Neutral V(Mg) (site 2 of 2) in orthorhombic Mg₃CaH₈ (Immm) (vs. pure elements, 24 atoms/cell) was studied in MACE-MPA-0 (machine-learned potential), where its defect formation enthalpy ΔHf equals 2.9 eV.

Within PET-OMat-S (machine-learned potential), neutral V(N) in wurtzite InN (in the indium-rich limit, using a cell of 36 atoms) is found to have a defect formation enthalpy ΔHf of 1.1 eV.

Neutral Al(Ga) (site 2 of 2) in trigonal ordered Al₀.₅Ga₀.₅N (P3m1) (vs. pure elements, 32 atoms/cell) was studied in GGA-PBEsol, where its defect formation enthalpy ΔHf equals -1.8 eV.

Neutral V(Ge) in cubic Si₄GeC₃ (P4̄3m) (vs. pure elements, 32 atoms/cell) was studied in PET-OMAD-S (machine-learned potential), where its defect formation enthalpy ΔHf equals 0.9 eV.

Within LDA, a neutral Zr vacancy (site 1 of 4) in Zr6CN5 (P2/m) (24-atom cell, from the pure elements) (remark: doubtful: it includes the strain energy of another functional's geometry) is found to have a defect formation enthalpy ΔHf of 4.2 eV.

Neutral Ge(Ir) in tetragonal NiPd₂IrGe₂ (P4̄m2) (vs. pure elements, 24 atoms/cell) was studied in LDA (remark: doubtful: it includes the strain energy of another functional's geometry), where its defect formation enthalpy ΔHf equals 1.2 eV.

A neutral Ba vacancy in BaSrHfTiO6 (F-43m) (40-atom cell, from the pure elements) was studied in GGA-PBE, where its defect formation enthalpy ΔHf equals 8.1 eV.

Within GGA-PBE, a neutral P interstitial in Al3InP4 (P-43m) (32-atom cell, from the pure elements) (remark: doubtful: it includes the strain energy of another functional's geometry) is found to have a defect formation enthalpy ΔHf of 3.5 eV.

Neutral V(Re) in cubic MoRe₃O₁₂ (Im3̄m) (vs. pure elements, 32 atoms/cell) was studied in LDA (remark: doubtful), where its defect formation enthalpy ΔHf equals 15.0 eV.

Within PET-OMat-S (machine-learned potential), neutral V(Al) (site 3 of 3) in monoclinic Al₃Ga₂InN₆ (Cm) (vs. pure elements, 36 atoms/cell) is found to have a defect formation enthalpy ΔHf of 9.0 eV.

Neutral Li(Nb) in rhombohedral NbTaLi₂O₆ (R3) (vs. pure elements, 40 atoms/cell) was studied in PW91 (remark: doubtful: it includes the strain energy of another functional's geometry), where its defect formation enthalpy ΔHf equals 12.4 eV.

Within GGA-PBEsol, neutral V(Ti) (site 4 of 5) in monoclinic NiTi₇Si₈ (Cm) (vs. pure elements, 32 atoms/cell) (remark: doubtful: it includes the strain energy of another functional's geometry) is found to have a defect formation enthalpy ΔHf of 3.4 eV.